LAK on r2SCAN geometries run on amorphous In-Ga oxide (In:Ga = 1:5), O atom (bonded to 1 In and 2 Ga; 2.98 Å from the defect) at an O vacancy (charge 0; the missing O was bonded to 1 In and 3 Ga; nearest metals Ga at 1.3 Å, In at 2.2 Å, Ga at 2.4 Å, Ga at 3.0 Å and In at 3.5 Å) (remark: such values missed their lab check; a learned potential made the glass) finished: ¹⁷O QCC (C_Q) = 4.35 MHz
LAK on r2SCAN geometries run on amorphous In-Ga-Zn-O (In:Ga:Zn = 1:4:1), O atom (bonded to 3 Ga; 3.86 Å from the defect) at interstitial H (charge +1; as a hydroxyl; nearest metals Ga at 2.5 Å, Zn at 2.5 Å, In at 3.0 Å, Ga at 3.4 Å and In at 3.4 Å) (remark: such values missed their lab check; a learned potential made the glass) finished: ¹⁷O QCC (C_Q) = 4.63 MHz
HSE run on O vacancy near an interface of the HfO2/SiO2/Si(001) stack, 0.7 Å into the amorphous SiO2 from interface 1, the upper (001) face of Si against SiO2, total charge 0, reaction: Si-Si + HF → Si-F + H-Si (remark: one path at one site in one model; an end point may not be fully relaxed; not checked against measurements) finished: E_TS relative to neutral site + HF(g) = 1.08 eV, final-state energy, E_FS, with the bare neutral site and HF in the gas phase as the energy zero = -1.75 eV
PBE0-D3(BJ) on r2SCAN+rVV10 geometries run on phosphosilicate glass with one P to eight Si (modelled as Si32P4O74), reaction P=O + H2O → P(OH)-OH of one molecule with one P=O bond, at the bond with the lowest transition state found (remark: barely checked against measurements; the glass is a bond-switching model; probably about 0.2 eV too low, to judge by coupled cluster on molecules) finished: E_TS − E(lowest state of the molecule beside the bond) = 1.32 eV
HSE run on beta-silicon nitride [P63/m], Sn substitutional on Si, total magnetic moment 0 μB for q = 0 and 1 μB for q = -1 (remark: one charge is never the lowest (negative U); such values missed their lab check) finished: full width at half maximum of the emission band at 0 K for hole capture at charge -1 = 0.58 eV
r2SCAN on HSE06 geometries run on diamond cubic silicon [Fd-3m], complex of interstitial Cr and a substitutional C atom, charge 0, spin 2, about Cs symmetry, nucleus: C with 3 Si at 1.91 to 1.94 Å and 1 Cr at 2.08 Å, part of the defect, 2.08 Å from the atom with the most spin (remark: rough, as it's sensitive to the k-mesh; in a test radical the isotropic part was over 25% off the all-electron value) finished: carbon-13 contact hyperfine coupling = -9.29 MHz, axial component b of the carbon-13 hyperfine tensor (A∥ = a + 2b) = -2.08 MHz
B2GP-PLYP-D3(BJ)//ωB97X-D3(BJ) run on gas-phase dissociative ionization e⁻ + EtNH2 → CH3CHNH2⁺ + H + 2 e⁻, parent molecule: ethylamine (remark: this method's mean absolute error is over its lab check's limit) finished: thermochemical threshold at 0 K = 9.43 eV
harmonic transition-state theory on r2SCAN+rVV10//rev-vdW-DF2 run on ligand detachment on Al-terminated RuAl(100) (Al(CH3CH(CH2)CH3) → Al + CH3CH(CH2)CH3, all species adsorbed) (remark: the same calculation in rev-vdW-DF2 missed its lab check on barriers) finished: log10 k_f(200 °C) in s⁻¹ = 8.8, log10 k_f(300 °C) in s⁻¹ = 9.4, log10 k_f(400 °C) in s⁻¹ = 9.8, log10 of the backward rate constant in site⁻¹ s⁻¹ at 300 °C and unit coverages = 8.5
r2SCAN molecular dynamics run on Al2O3, recoiling O atom, corundum structure, bonded to 4 Al, 190-atom cell at 0 K, kicked along [-0.23 1 -0.77 0.51], 55° from pointing at a bonded neighbour, on a line that passes 0.7 Å from the O atom 2.6 Å ahead finished: maximum displacement of the primary knock-on atom after a recoil of 11.9 eV = 1.42 Å, maximum displacement of the primary knock-on atom after a recoil of 14.3 eV = 1.59 Å, maximum displacement of the primary knock-on atom after a recoil of 17.2 eV = 1.82 Å, maximum displacement of the primary knock-on atom after a recoil of 20.6 eV = 2.42 Å, maximum displacement of the primary knock-on atom after a recoil of 24.8 eV = 3.47 Å, maximum displacement of the primary knock-on atom after a recoil of 29.7 eV = 3.74 Å
r²SCAN run on amorphous InGaZnO4, O atom (bonded to 2 In, 1 Ga and 1 Zn; 2.74 Å from the defect) at an O vacancy holding one H (charge -1; as H on metal; the missing O was bonded to 2 Ga and 1 Zn; nearest metals Ga at 1.9 Å, Zn at 2.1 Å, Ga at 2.7 Å, Ga at 3.1 Å and Zn at 3.4 Å) (remark: not checked against measurements; a learned potential made the glass; it may ionize in a larger cell; metals trap two of the electrons, and in HSE06 such forms are almost never as stable as charge +1; without the cell's charged background, about 0.2 eV higher per unit of positive charge; with the core hole its sign may differ) finished: initial-state O 1s core-level binding energy shift relative to the O average in the defect-free film = 0.22 eV, defect-induced initial-state shift in the O 1s binding energy of the same atom = -0.15 eV
LAK ΔSCF on r2SCAN geometries run on amorphous oxide of In and Zn in the atomic ratio 1:5, O atom (neighbours Zn at 1.96 Å (which has 4 O), Zn at 1.98 Å (4 O), Zn at 2.13 Å (4 O), In at 2.17 Å (5 O); 2.84 Å from the defect) at an O vacancy (charge 0; the missing O was bonded to 4 Zn; nearest metals Zn at 1.7 Å, Zn at 1.9 Å, Zn at 2.1 Å, Zn at 2.8 Å and Zn at 2.9 Å) (remark: not checked against measurements; a learned potential made the glass; it may ionize in a larger cell) finished: O 1s BE shift vs. mean O BE of the defect-free film = 0.15 eV
ωB97M-V without VV10//ωB97X-D3(BJ) run on gaseous SnMe3(OiPr), name: isopropoxotrimethyltin (remark: not checked against measurements) finished: orientationally averaged static electronic polarizability = 17.8 Å^3
transition-state theory on r2SCAN+rVV10 run on vitreous Si4O5N2, one NO molecule (remark: not checked against measurements; a learned potential made the glass; the search can miss sites where the gas takes an electron or reacts; uncertain by an order of magnitude or more; a real film may be far more permeable) finished: base-10 logarithm of the dilute-gas permeability P in mol/(m s Pa) at 25 °C, median across 5 cells = -37.4, base-10 logarithm of the dilute-gas permeability P in mol/(m s Pa) at 200 °C, median across 5 cells = -29.3, base-10 logarithm of the dilute-gas permeability P in mol/(m s Pa) at 400 °C, median across 5 cells = -25.2, base-10 logarithm of the dilute-gas permeability P in mol/(m s Pa) at 900 °C, median across 5 cells = -20.9
scalar-relativistic r2SCAN run on an isolated pair of neutral Si and Hg atoms, lowest electronic state found, spin-unrestricted finished: ⟨S²⟩(R = 0.25 Å) = 0.00, ⟨S²⟩(R = 0.3 Å) = 0.00, ⟨S²⟩(R = 0.35 Å) = 0.00, ⟨S²⟩(R = 0.4 Å) = 0.00, ⟨S²⟩(R = 0.45 Å) = 0.00, ⟨S²⟩(R = 0.5 Å) = 0.00
rev-vdW-DF2//r2SCAN+rVV10 run on hydroxylated cubic bixbyite In2O3(111) with 3.4 bridging OH groups per nm², reaction OH* + CF3COOH → O2CCF3* + H2O (surface group's replacement), surface cell area 1.78 nm² (remark: not checked against measurements) finished: E(separated products, best site found) − E(separated reactants) = -0.93 eV
PBE0-D3(BJ)//ωB97X-D3(BJ) run on the gas-phase insertion TiBr4 + SiF2 → Ti(SiBrF2)Br3 (remark: the same calculation in ωB97M-V missed its lab check on transition metals' reaction enthalpies) finished: heat of reaction ΔH at 298 K = -73.9 kJ/mol
HSE run on orthorhombic zirconium dioxide [Pca21], interstitial Au (remark: the guest may have taken a host atom's site; this charge state isn't settled) finished: nearest-neighbor Au-O distance (charge state -2) = 2.45 Å
r2SCAN+rVV10 run on wurtzite AlN alloyed with Li and Hf at 2.08% and 4.17% of the cation sites, respectively, unstressed, disorder represented by a single Al45Hf2LiN48 quasirandom cell (remark: not checked against measurements) finished: a = 3.129 Å, cell parameter c = 4.982 Å
HSE06-D3(BJ)//r2SCAN+rVV10 run on bare Si(001)-(2×1) surface, biaxial strain −3.0%, reaction Sn (second layer) + Si (top layer) → Sn (top layer) + Si (second layer) (direct exchange between the top two layers; the two bonded atoms swap places directly, with no adatom or vacancy to help), surface cell area 2.22 nm² (remark: not checked against measurements) finished: activation energy = 1.04 eV, reverse activation energy = 1.89 eV
r2SCAN+rVV10 run on pseudomorphic Cu film on Mo(100), film thickness of 2 monolayers (remark: the slab's magnetism may be an artefact) finished: vacuum level relative to the Fermi level = 3.78 eV, minimum interatomic distance between the first monolayer and substrate Mo = 2.67 Å, mean Bader charge per first-layer atom = -0.24 e, abs(m_s) per atom in the topmost layer, Hirshfeld partitioning = 0.00 Bohr magnetons, ε_d − E_F (top layer) = -2.41 eV
r²SCAN run on monoclinic hafnia [P21/c], interstitial Ru, N↑ − N↓ equivalent to 0 μB at q = 0 and 1 μB at q = -1, higher-lying local minimum at q = -1 (remark: one charge is never the lowest (negative U); the host also self-traps holes; such values missed their lab check) finished: full width at half maximum of the emission band at 0 K for hole capture at charge -1 = 0.38 eV
PBE0-D3(BJ)//ωB97X-D3(BJ) run on gas-phase conversion of NbBr5 to NbBr4I via protonolysis by HI with release of HBr (remark: the same calculation in ωB97M-V missed its lab check on transition metals' reaction enthalpies) finished: heat of reaction ΔH at 298 K = 5.0 kJ/mol
RPBE//r2SCAN+rVV10 run on Cl-terminated Si(001)-(2×1), reaction P(SiH3)3(g) + Cl* → P(SiH3)2* + SiH3Cl(g) (exchange with a surface group; the two bonds swap partners) at a surface Ge atom next to Ge, surface cell area 2.36 nm² (remark: not checked against measurements) finished: precursor-state adsorption energy before reaction (negative = bound) = 0.23 eV, energy of reaction between isolated reactants and isolated products = 0.40 eV, product-complex energy relative to the separated reactants (products adsorbed, not yet desorbed) = 1.98 eV
HSE06 ΔSCF on r2SCAN geometries run on α-gallium(III) nitride, As substitutional on Ga, charge 0, atom: As with 3 N at 1.93 Å, part of the defect (remark: such values missed their lab check) finished: As 3d core-level shift with respect to As_Ga in the +2 charge state = -2.25 eV
B2GP-PLYP-D3(BJ)//ωB97X-D3(BJ) run on gas-phase dissociative electron attachment e⁻ + TiCl(OMe)2 → Ti(OMe)2⁻ + Cl (remark: not checked against measurements; spin-contaminated) finished: thermochemical threshold at 0 K = 4.51 eV
one-shot HSE06 on r2SCAN+rVV10 orbitals and geometries run on unsupported 8-cation-layer Hf0.5Zr0.5O2 (112) slab cleaved from the tetragonal P42/nmc phase, indexed on a 3.6 × 3.6 × 5.2 Å cell, Hf and Zr in alternate planes, with 1 × (3 O replaced by 2 N) on each face per 37 Å² cell (remark: not checked against measurements; it may have no barrier to the lower form; rough, as the bare film leaves this phase; only metastable) finished: net energy cost per swap of 3 O in the bare film for 2 N, supplied by NH3 with loss of H2O (negative if downhill) = 4.390 eV
HSE06 (relaxed in HSE06) run on Cl on O's site in amorphous In-Ga-Zn oxide (In:Ga:Zn = 5:1:6), mean over sites (remark: a learned potential made the glass; not checked against measurements; some sites trap no further electrons; some of its traps are shallow in r2SCAN, and may ionise in a larger cell) finished: trap depth E_c − E_t (+/-) = -0.90 eV
ωB97M-V//ωB97X-D3(BJ) run on gaseous BiBr3, name: bismuth tribromide finished: Br(4p) character of the hole left by vertical ionisation = 76 %, Bi(6p) character of the hole left by vertical ionisation = 13 %, Bi(6s) character of the hole left by vertical ionisation = 10 %, r_rms of the orbital vacated on vertical ionisation = 2.5 Å
GGA-PBEsol run on polar orthorhombic (Pca21) HfO2 with Fe on 6.25% of the cation sites and compensating vacancies on 1.56% of the O sites, 0 GPa, one Hf30Fe2O63 quasirandom supercell, spatially uniform +P to −P switching, cross-plane oxygen motion through Pbcm (remark: the same calculation in r2SCAN+rVV10 missed its lab check; real films switch at far lower fields) finished: intrinsic coercive field from the maximum slope of the switching path, forward = 16.1 MV/cm, intrinsic switching field from the maximum slope of the energy path, backward = 15.9 MV/cm
r2SCAN with semicore states run on amorphous In-Ga-Zn-O (In:Ga:Zn = 1:3:2), Ga atom (bonded to 4 O at 1.82 to 1.89 Å) (the higher in coupling of 2 such), undefected host, quenched structure no. 2 (remark: such values missed their lab check; a learned potential made the glass) finished: C_Q (e²qQ/h) of ⁷¹Ga = 13.4 MHz
ωB97M-V without VV10//ωB97X-D3(BJ) run on gaseous GeCl3(OH), name: trichloro(hydroxy)germane finished: permanent electric dipole moment = 1.35 D
CCSD(T)//ωB97X-D3(BJ) run on gas-phase ion-pair formation e⁻ + SiMe3(NC4H8) → SiMe3⁻ + NC4H8⁺ (rearranged) + e⁻, ligand: pyrrolidino (remark: not checked against measurements) finished: thermochemical threshold at 0 K = 8.42 eV